Calculated properties

Compound, Symmetry, System, Method, Result, experiment
MoReSe4, "P-6m2, no. 187", -, rVV10, magnetic moment 0.1 μ_B/atom, -
anti-CdCl2-type cesium oxide, "R-3m, no. 166", +2% equibiaxial strain in (0001), GGA-PBEsol, a 4.207 angstrom; theoretical density 4.508 g cm⁻³; average nearest-neighbor distance 2.843 angstrom; smallest first-neighbour distance of oxygen 2.843 angstrom; longest O–neighbour distance in the first coordination sphere 2.843 angstrom, "unstrained Cs2O (R-3m): density 4.65 g/cm³; unstrained Cs2O (anti-CdCl2 type, R-3m): a = 4.269 Å"